rev-vdW-DF2//r2SCAN+rVV10 gives the reaction Zn* + Ga(CH3)3(g) → [1 Ga in Zn's place, with 1 CH3 adsorbed]* + Zn(CH3)2(g) at a top Zn atom (originally bonded to 3 O) on clean w-ZnO(10-10) (simulation cell with a 1.34 nm² cross-section parallel to the surface) (remark: not checked against measurements) an energy of reaction for the conversion of -1.12 eV.
r2SCAN+rVV10 gives the reaction Si-CH3 + NH3 → Si-NH2 + CH4 of one molecule with one Si-CH3 bond in hydrogenated amorphous silicon carbonitride (SiCN:H) with 39% H (modelled as Si36N22C28H54) (mean over 3 typical bonds) (remark: this method missed its lab check on reaction energies; the glass is a bond-switching model) a reaction energy E_rxn (w.r.t. the isolated molecule and bare glass, by-product outgassed, negative if downhill) of -0.76 eV.
a collision-limit estimate on ωB97M(2)//PBE0-D3(BJ) gives the gas-phase reaction Si(NMe2)3(NiPr2) → Si(NMe2)3 + NiPr2 (remark: not checked against measurements) a log10 k_∞ (s⁻¹), upper bound, 200 °C of -21.6, a log10 k_∞ (s⁻¹), upper bound, 300 °C of -14.0 and a log10 k_∞ (s⁻¹), upper bound, 400 °C of -8.7.
ωB97M-V//ωB97X-D3(BJ) predicts that the gas-phase dissociative electron attachment e⁻ + MoO2Cl → MoO2 + Cl⁻ (remark: not checked against measurements) has a reaction threshold energy from thermochemistry at 0 K of 0.95 eV.
DFT (LDA) predicts that rock salt GaN with Zn on 18.8% of the cation sites and compensating vacancies on 6.25% of the N sites (stress-free, one quasi-random Ga39Zn9N45 cell) (remark: the same calculation in HSE06 missed its lab check) has a calculated energy band gap (counting any defect levels) of 0.94 eV.
DFT-r2SCAN gives a substitutional Pt atom in cubic carbon (C) (space group No. 227) (net charge: +1, unpaired electrons: 1) (remark: rough, as its electronic state depends on the k-points; the force constants are rough) a stretching force constant between platinum and each of its 4 nearest carbon atoms of 29.3 eV/Å².
DFT-r2SCAN gives an O vacancy (charge +1; the missing O was bonded to 1 In and 2 Ga; nearest metals Ga at 1.8 Å, In at 1.9 Å, Ga at 2.9 Å, In at 3.0 Å and Zn at 3.3 Å) in amorphous indium gallium zinc oxide with an atomic ratio of In:Ga:Zn = 4:2:3 (remark: not checked against measurements; a learned potential made the glass; this form is never the stable one in HSE06) an overall ESR hyperfine broadening from In, Ga and H nuclei (standard deviation σ) of 285.0 mT, a standard deviation of the full EPR spectrum due to In, Ga and H hyperfine splittings excluding the largest-contributing nucleus of 28.2 mT and a spin-density participation ratio normalised to a cell of about 170 atoms of 0.053.
ωB97M-V//PBE0-D3(BJ) gives the gas-phase reaction BMe2(OEt) → BHMe2 + MeCHO (remark: not checked against measurements) a reaction enthalpy ΔH_r at T = 298 K of 207.4 kJ mol⁻¹, a ΔG_rxn at 298 K and 1 bar of 155 kJ mol⁻¹, a ΔG_rxn at 500 K and 1 bar of 118 kJ mol⁻¹ and a ΔG_rxn at 700 K and 1 bar of 81 kJ mol⁻¹.